First-principles data

tetragonal MoV(100) surface [P4/nmm], t_film = 12.2 Å | DFT-LDA | WF 4.34 eV
rhombohedral WNb3 [R-3m] | PET-MAD-S 1.6 (machine-learned potential) | E_form -0.02 eV/atom
hexagonal Ga2Ag3Ca [P6/mmm], aluminum incorporated on the gallium sublattice (Al_Ga), 1 out of 12 | DFT (PBEsol) | energy of substitution -0.04 eV
CdSe (cadmium(II) selenide), (10-10) slab, thickness of about 11 Å, with substitution of the outermost Se by S | DFT (PBEsol) | calculated min. direct gap 1.228 eV
tetragonal NiPtCoFe(100) surface [I-4m2], t_film = 3.7 Å | MS-B86bl (remark: doubtful: it includes the strain energy of another functional's geometry) | γ_surf 2.31 J/m2
Sr2Y2Cu2SeSTe4 [Amm2] | PET-OMat-S+D3(BJ) (machine-learned potential) | volume 25.8 A^3/atom
AlTa2C MAX phase [P6_3/mmc], iridium incorporated on the tantalum sublattice (Ir_Ta), 1 out of 16 | DFT-LDA | D(E) averaged from about 0.4 eV below to about 0.4 eV above EF 0.363 states/eV per atom
trigonal ordered Zr0.5Ti1.5CS [P3m1], neutral vacancy on the titanium sublattice (V_Ti) (site 3 of 3), 32-atom cell, μi = μi(pure element) | DFT (PBEsol) | formation energy 5.26 eV
orthorhombic Al3NiTi [Cmcm] | DFT (PBEsol) (remark: doubtful: the cell and its end members may not have kept one structure) | E_mix (ref. Ti2Al3 and Ni2Al3, both I4/mmm) 132.4 meV/atom
Mg3ZnSn2O8 [Imm2], neutral Sn vacancy, 28-atom cell, from the pure elements | SevenNet-0+D3(BJ) (machine-learned potential) | formation energy 10.61 eV
tetragonal CrMo2W [P4/mmm] | r2SCAN+rVV10 | calculated bandgap energy 0.00 eV
ZrFeCo2 [C2/m], neutral Co-on-Fe antisite (site 1 of 2), 36-atom cell, from the pure elements | MACE-MPA-0 (machine-learned potential) | formation energy 0.03 eV